DFT results

r2SCAN meta-GGA run on Mn6AlSi [No. 123] finished: avg. imaginary dielectric constant from band-to-band transitions (800–2500 nm) = 29.1, mean absorption cross section per unit volume of a small sphere in water at wavelengths from 700 to 1350 nm = 5.04 μm² per μm³, mean absorption cross section per unit volume of a small sphere in water at wavelengths from 400 to 700 nm = 12.3 μm² per μm³
r2SCAN meta-GGA run on AuZn2 [No. 139] finished: avg. imaginary dielectric constant from band-to-band transitions (800–2500 nm) = 36.1, mean absorption cross section per unit volume of a small sphere in water at wavelengths from 700 to 1350 nm = 1.7 μm² per μm³, mean absorption cross section per unit volume of a small sphere in water at wavelengths from 400 to 700 nm = 14.9 μm² per μm³